DFT results

Compound & Space group & Theory & Density of electronic states at ε$_F$ [per eV per atom] \\
\hline
tetragonal VPd$_9$Au$_2$ & #123 & r²SCAN & 1.04 \\
hexagonal CoIr$_3$ & #194 & r²SCAN & 0.84 \\
monoclinic Ca$_3$RhC$_4$ & #12 & r²SCAN & 0.20 \\
D011 nickel trialuminide & - & r²SCAN & 0.26 \\
tetragonal Sr$_2$PtAu$_3$Al$_4$ & #115 & r²SCAN & 0.47 \\
MgAg8Ga6 & R-3 & r²SCAN & 0.31 \\
monoclinic Na$_3$PaPu$_2$Se$_6$ & #12 & r2SCAN+rVV10 & 0.70 \\
tetragonal Pd$_{14}$ZnBi & #123 & r²SCAN & 1.05 \\
orthorhombic VFe$_2$B$_4$ & #71 & r²SCAN & 0.38 \\
monoclinic Sc$_6$PtAs$_2$Se$_3$ & #12 & r²SCAN & 0.52 \\
orthorhombic Sc$_4$In$_3$Si & #25 & r²SCAN & 0.82 \\
orthorhombic V$_4$SiTe$_4$ & #55 & r2SCAN+rVV10 & 0.31 \\
Ho5Ga3 & P63/mcm & r²SCAN & 0.90 \\
monoclinic K$_2$IrOs$_3$O$_{12}$ & #5 & r²SCAN & 0.33 \\
monoclinic Ba$_4$AuIn & #15 & r²SCAN & 0.91 \\
monoclinic V$_4$As$_3$ & #12 & r²SCAN & 0.42 \\